- B$_4$Co$_2$Nb (space group Immm): DFT (r2SCAN) shear modulus 210 GPa, Young's modulus 512 GPa, Poisson ratio 0.22, density 7.19 g/cm³, hydrostatic bulk modulus 304 GPa, universal anisotropy index 0.03
- C$_{26}$H$_{32}$Cd$_2$N$_6$O$_{12}$ (space group P-1): r²SCAN+rVV10 shear modulus 8.4 GPa, Young's modulus 21.7 GPa, Poisson ratio 0.30, density 1.97 g/cm³, hydrostatic bulk modulus 15.7 GPa, universal anisotropy index 4.2
- SeTa$_2$Te$_2$ (space group C2/m): r²SCAN+rVV10 shear modulus 30.6 GPa, Young's modulus 75.4 GPa, Poisson ratio 0.23, density 9.28 g/cm³, hydrostatic bulk modulus 37.1 GPa, universal anisotropy index 5.3
- Ga$_4$O$_8$V (space group C2/m): r²SCAN+U shear modulus 80.9 GPa, Young's modulus 210 GPa, Poisson ratio 0.30, density 5.31 g/cm³, hydrostatic bulk modulus 166 GPa, universal anisotropy index 0.67
- Bi$_2$La$_2$O$_7$ (space group P2$_1$): DFT (r2SCAN) shear modulus 37.0 GPa, Young's modulus 99.3 GPa, Poisson ratio 0.34, density 7.77 g/cm³, hydrostatic bulk modulus 105 GPa, universal anisotropy index 0.40
- Cu2Cr3SnS8 (space group R-3m): DFT (r2SCAN) shear modulus 39.5 GPa, Young's modulus 104 GPa, Poisson ratio 0.31, density 4.34 g/cm³, hydrostatic bulk modulus 91.0 GPa, universal anisotropy index 0.03
- NbVW$_6$ (space group Cmmm): DFT (r2SCAN) shear modulus 128 GPa, Young's modulus 334 GPa, Poisson ratio 0.31, density 16.4 g/cm³, hydrostatic bulk modulus 286 GPa, universal anisotropy index 0.11
- CrNi$_9$Zn$_2$ (space group P4/mmm): DFT (r2SCAN) shear modulus 93.9 GPa, Young's modulus 243 GPa, Poisson ratio 0.29, density 8.97 g/cm³, hydrostatic bulk modulus 194 GPa, universal anisotropy index 1.1
- Na3VO4·3H2O (space group R3): DFT (r2SCAN) shear modulus 26.2 GPa, Young's modulus 66.2 GPa, Poisson ratio 0.27, density 2.49 g/cm³, hydrostatic bulk modulus 46.6 GPa, universal anisotropy index 0.46
- AlMoV$_2$ (space group Ama2): DFT (r2SCAN) shear modulus 74.4 GPa, Young's modulus 197 GPa, Poisson ratio 0.33, density 6.59 g/cm³, hydrostatic bulk modulus 188 GPa, universal anisotropy index 0.39
- Mg2PdZn (space group P4/mmm): DFT (r2SCAN) shear modulus 36.1 GPa, Young's modulus 93.7 GPa, Poisson ratio 0.30, density 5.56 g/cm³, hydrostatic bulk modulus 76.6 GPa, universal anisotropy index 3.2
- CsGaS$_3$ (space group P2$_1$/c): r²SCAN+rVV10 shear modulus 8.4 GPa, Young's modulus 21.5 GPa, Poisson ratio 0.28, density 3.51 g/cm³, hydrostatic bulk modulus 16.2 GPa, universal anisotropy index 1.8
- AlCoV$_6$ (space group Pm-3): DFT (r2SCAN) shear modulus 92.5 GPa, Young's modulus 240 GPa, Poisson ratio 0.30, density 6.30 g/cm³, hydrostatic bulk modulus 199 GPa, universal anisotropy index 0.16
- CoScTi (space group P-62m): DFT (r2SCAN) shear modulus 28.2 GPa, Young's modulus 78.4 GPa, Poisson ratio 0.39, density 5.13 g/cm³, hydrostatic bulk modulus 117 GPa, universal anisotropy index 0.78
- BiMgPd$_2$ (space group Fm-3m): DFT (r2SCAN) shear modulus 22.8 GPa, Young's modulus 63.6 GPa, Poisson ratio 0.40, density 10.1 g/cm³, hydrostatic bulk modulus 104 GPa, universal anisotropy index 1.3
- Br$_5$Cs$_2$Li$_3$ (space group C2/m): r²SCAN+rVV10 shear modulus 9.2 GPa, Young's modulus 23.7 GPa, Poisson ratio 0.28, density 3.75 g/cm³, hydrostatic bulk modulus 18.0 GPa, universal anisotropy index 0.41
- Al$_4$BaZn$_2$ (space group Cmmm): DFT (r2SCAN) shear modulus 22.6 GPa, Young's modulus 59.8 GPa, Poisson ratio 0.32, density 4.37 g/cm³, hydrostatic bulk modulus 54.5 GPa, universal anisotropy index 7.5
- Cd5Te4S (space group R3m): r²SCAN+rVV10 shear modulus 13.8 GPa, Young's modulus 37.5 GPa, Poisson ratio 0.36, density 5.63 g/cm³, hydrostatic bulk modulus 45.0 GPa, universal anisotropy index 1.1
- DyPtP (space group P-6m2): DFT (r2SCAN) shear modulus 53.0 GPa, Young's modulus 141 GPa, Poisson ratio 0.33, density 11.4 g/cm³, hydrostatic bulk modulus 132 GPa, universal anisotropy index 0.33
- NiO$_8$S$_2$ (space group C2/m): r²SCAN+U+rVV10 shear modulus 10.1 GPa, Young's modulus 25.4 GPa, Poisson ratio 0.27, density 3.10 g/cm³, hydrostatic bulk modulus 15.1 GPa, universal anisotropy index 7.7
- AgAuS$_4$Ta$_2$ (space group P-3m1): DFT (r2SCAN) shear modulus 40.3 GPa, Young's modulus 108 GPa, Poisson ratio 0.34, density 8.81 g/cm³, hydrostatic bulk modulus 105 GPa, universal anisotropy index 4.3
- Au$_3$MnZn$_2$ (space group P4/mmm): DFT (r2SCAN) shear modulus 25.0 GPa, Young's modulus 70.5 GPa, Poisson ratio 0.41, density 13.5 g/cm³, hydrostatic bulk modulus 130 GPa, universal anisotropy index 7.8
- Al$_2$CuF$_2$O$_7$Si$_2$ (space group Pnma): DFT (r2SCAN) shear modulus 85.6 GPa, Young's modulus 213 GPa, Poisson ratio 0.24, density 3.63 g/cm³, hydrostatic bulk modulus 136 GPa, universal anisotropy index 0.25
- W2CrIr9 (space group P4/mmm): DFT (r2SCAN) shear modulus 226 GPa, Young's modulus 555 GPa, Poisson ratio 0.23, density 20.8 g/cm³, hydrostatic bulk modulus 342 GPa, universal anisotropy index 0.20
- Au$_3$Ca$_2$Si (space group Cm): DFT (r2SCAN) shear modulus 31.8 GPa, Young's modulus 84.0 GPa, Poisson ratio 0.32, density 9.11 g/cm³, hydrostatic bulk modulus 74.9 GPa, universal anisotropy index 0.48
- IrRh$_4$Sc$_5$ (space group P4/mmm): DFT (r2SCAN) shear modulus 66.3 GPa, Young's modulus 174 GPa, Poisson ratio 0.31, density 8.32 g/cm³, hydrostatic bulk modulus 157 GPa, universal anisotropy index 0.02
- P$_{12}$Ru$_{19}$Zr$_5$ (space group P-62m): DFT (r2SCAN) shear modulus 93.4 GPa, Young's modulus 249 GPa, Poisson ratio 0.33, density 8.90 g/cm³, hydrostatic bulk modulus 250 GPa, universal anisotropy index 0.53
- Au$_2$Y$_3$Zn$_9$ (space group Immm): DFT (r2SCAN) shear modulus 42.8 GPa, Young's modulus 111 GPa, Poisson ratio 0.30, density 8.33 g/cm³, hydrostatic bulk modulus 93.7 GPa, universal anisotropy index 0.41
- Mg14ZnFeO16 (space group Pmmm): r²SCAN+U shear modulus 122 GPa, Young's modulus 296 GPa, Poisson ratio 0.21, density 3.96 g/cm³, hydrostatic bulk modulus 169 GPa, universal anisotropy index 0.12
- BaMnS$_4$Y (space group P-1): DFT (r2SCAN) shear modulus 20.5 GPa, Young's modulus 52.7 GPa, Poisson ratio 0.28, density 3.98 g/cm³, hydrostatic bulk modulus 37.7 GPa, universal anisotropy index 1.5
- Fe$_4$MnSi$_2$V (space group R-3m): DFT (r2SCAN) shear modulus 140 GPa, Young's modulus 351 GPa, Poisson ratio 0.26, density 7.40 g/cm³, hydrostatic bulk modulus 243 GPa, universal anisotropy index 0.32
- CuInS$_4$Sc$_2$ (space group Cmcm): DFT (r2SCAN) shear modulus 35.2 GPa, Young's modulus 88.9 GPa, Poisson ratio 0.26, density 4.08 g/cm³, hydrostatic bulk modulus 62.1 GPa, universal anisotropy index 0.24